When a free-standing Hf0.5Zr0.5O2 slab (parent phase: tetragonal P42/nmc, orientation: (112), cation layers: 8) (indexed on a 3.6 × 3.6 × 5.2 Å cell, Hf and Zr in alternate planes, with 1 × (O replaced by 2 Cl) on each face per 37 Å² cell) is calculated with r2SCAN+rVV10 (remark: not checked against measurements; the film left that phase as it relaxed, and what it became depends on the search; the k-mesh can miss a band edge), the E_vac − E_VBM averaged over both surfaces is 8.38 eV, the mean electron affinity of the two faces is 4.33 eV and the calculated energy band gap (counting any surface states) is 4.05 eV.

When a free-standing (-101) film of 8 cation layers cut from monoclinic (P21/c) ZrO2 (with 3 × (O replaced by 2 F) on each face per 35 Å² cell) is calculated with r2SCAN+rVV10 (remark: not checked against measurements; the k-mesh can miss a band edge), the E_vac − E_VBM averaged over both surfaces is 8.44 eV, the mean electron affinity of the two faces is 4.14 eV and the calculated energy band gap (counting any surface states) is 4.30 eV.

When a free-standing HfO2 slab (parent phase: tetragonal P42/nmc, orientation: (110), cation layers: 5) (indexed on a 3.6 × 3.6 × 5.2 Å cell, bare, held to its symmetry) is calculated with one-shot HSE06 on r2SCAN+rVV10 orbitals and geometries (remark: not checked against measurements; keeps its phase only while its symmetry is held; the k-mesh can miss a band edge), the E_vac − E_VBM averaged over both surfaces is 8.25 eV, the mean electron affinity of the two faces is 3.11 eV and the calculated energy band gap (counting any surface states) is 5.14 eV.